DFT results

Compound & System & Theory & Result \\
\hline
entrance-channel complex of the gas-phase MoCl$_5$ + HCOOH → Mo(HCOO)Cl$_4$ + HCl protolysis & doublet spin state & ωB97X-D3(BJ) & separation of the hydrogen and chlorine atoms between which the reaction forms a bond 2.01 Å; H-Cl Mayer bond order (bond formed by the reaction) 0.18 \\
product complex for the gas-phase silylation reaction Al(CH$_3$)$_2$Cl + SiH$_4$ → Al(SiH$_3$)(CH$_3$)$_2$ + HCl & multiplicity: singlet & ωB97X-D3(BJ) & separation of the hydrogen and chlorine atoms between which the reaction forms a bond 1.29 Å; H-Cl Mayer bond order (bond formed by the reaction) 0.92 \\
reactant-side complex in the gas-phase protolytic ligand exchange TiCl$_4$ + HN(CH$_3$)$_2$ → Ti(N(CH$_3$)$_2$)Cl$_3$ + HCl & multiplicity: singlet & ωB97X-D3(BJ) & separation of the hydrogen and chlorine atoms between which the reaction forms a bond 2.91 Å; H-Cl Mayer bond order (bond formed by the reaction) 0.00 \\
TS(TiCl$_4$ + SiH$_4$ → Ti(SiH$_3$)Cl$_3$ + HCl, gas-phase silylation) & on the singlet potential energy surface & ωB97X-D3(BJ) & r_H–Cl (forming bond) 1.42 Å; Mayer bond order of the forming H-Cl bond 0.60 \\
TS of the protolysis MoCl$_4$(g) + (CH$_3$)$_3$CNH$_2$(g) → Mo((CH$_3$)$_3$CNH)Cl$_3$(g) + HCl(g) & reaction path with spin multiplicity 3 & ωB97X-D3(BJ) & r_H–Cl (forming bond) 1.36 Å; Mayer bond order of the forming H-Cl bond 0.78 \\
TS(Al(CH$_3$)$_2$Cl + SiH$_4$ → Al(SiH$_3$)(CH$_3$)$_2$ + HCl, gas-phase silylation) & on the singlet potential energy surface & ωB97X-D3(BJ) & r_H–Cl (forming bond) 1.42 Å; Mayer bond order of the forming H-Cl bond 0.62 \\
TS(SiH$_2$Cl$_2$ + SiHCl$_3$ → SiH$_2$ClSiCl$_3$ + HCl, gas-phase silylation) & on the singlet potential energy surface & ωB97X-D3(BJ) & r_H–Cl (forming bond) 1.69 Å; Mayer bond order of the forming H-Cl bond 0.30 \\
intermediate local minimum on the gas-phase silylation path from RhCl(CO)$_2$ + SiHCl$_3$ to Rh(SiCl$_3$)(CO)$_2$ + HCl & singlet, whose only reacting bonds are the old Rh-Cl and the new Rh-Si, off the path & ωB97X-D3(BJ) & separation of the hydrogen and chlorine atoms between which the reaction forms a bond 2.73 Å; H-Cl Mayer bond order (bond formed by the reaction) 0.00 \\